{"compound": "first TS of the aqueous Sc(OH)F(H₂O)-NHSc(OH)₂(H₂O) + H₃PO₄ reaction (Sc-N bond breaking, cluster model of ScN)", "system": "3 further explicit waters, etchant at 1 mol/L, a path on which the metal first binds the new group; at this point: Sc-O forms", "method": "ωB97M-V/SMD//B3LYP-D4", "Wiberg bond order (WBO) of the scandium–nitrogen bond to the leaving group": 0.49, "IAO charge on the central Sc atom [e]": 1.45, "partial charge on the leaving nitrogen from intrinsic atomic orbital analysis [e]": -1.00, "forming-bond Sc–O Wiberg index": 0.09}